Computed values

When CdMg2OTe2 (C222) is calculated with DFT-PBEsol, the DOS within ~0.2 eV of EF is 0.054 states/eV per atom.
When hexagonal LaSiAl (No. 194) is calculated with DFT (r2SCAN) (remark: doubtful), the DOS within ~0.2 eV of EF is 0.275 states/eV per atom.
We ran DFT-PBEsol on orthorhombic AlCuSc2 (No. 38) and found that its DOS within ~0.2 eV of EF is 0.905 states/eV per atom, its avg. Fermi velocity vF is 2.701 10⁵ m/s, its VRH shear modulus G is 37.75 GPa, its isotropic Young's modulus in the Voigt–Reuss–Hill (VRH) scheme is 98.28 GPa, its unscreened plasma energy averaged over polarisation directions is 3.367 eV and its orientationally averaged ρλ figure of merit is 14.63 10⁻¹⁶ Ω m².
We ran DFT-PBEsol on rhombohedral Pd3PtSr2 (No. 166) and found that its DOS within ~0.2 eV of EF is 0.557 states/eV per atom, its VRH shear modulus G is 42.63 GPa, its isotropic Young's modulus in the Voigt–Reuss–Hill (VRH) scheme is 112.8 GPa, its single-crystal elastic constant C11 is 162.0 GPa, its single-crystal elastic constant C12 is 78.67 GPa and its single-crystal elastic constant C13 is 72.29 GPa.